HSE06 run on BiBr3 (C2/m) finished: calculated least direct gap = 3.49 eV
HSE06 run on orthorhombic indium oxybromide (Pmmn) finished: calculated least direct gap = 3.51 eV